Computed values

| crystal | space group | system | theory | result |
|---|---|---|---|---|
| Zr2TiGeO8 | Cmm2 | N_{O} (site 1 of 4), sublattice concentration 1/16 | HSE06 | calculated widest gap near the Fermi level 2.968 eV; calculated gap between filled and empty levels 2.968 eV; net spin moment of the cell 1 μB; largest spin moment on one atom 0.602 μB |
| PdNi3In6 | P3m1 | - | PBEsol | density of states within about 0.4 eV of the Fermi level 0.333 states/eV per atom |